DFT results

* AgGa2LiTe4 (I-4), +3.6% strain along [110], no Poisson relaxation: r2SCAN lowest optical phonon frequency at Γ (imaginary shown as negative) 38.75 cm^-1
* BaCaGe4O10 (P1): r2SCAN mean Ba–neighbor distance (8 nearest neighbors) 2.686 Å
* vanadium(II) oxide (VO) (P4/nmm), shear strain of +0.75% between the [100] and [001] directions: r²SCAN-L computed E_gap 0.00 eV
* InLi5O4 (C2/m): r2SCAN average distance from the In site to its 4 nearest neighbors 2.083 Å